an As dangling bond (backed by one As, one Ga and one In) with O in place of the As near the interface of Al2O3 on As-terminated In0.5Ga0.5As(001), 0.9 Å into the In0.5Ga0.5As from interface 1, the upper As-terminated (001) face of In0.5Ga0.5As against Al2O3 by HSE06 hybrid DFT (remark: one site in one model; a metastable level; this method missed its lab check) → thermodynamic charge transition level ε(0/-1) referenced to the In₀.₅Ga₀.₅As valence band maximum 0.47 eV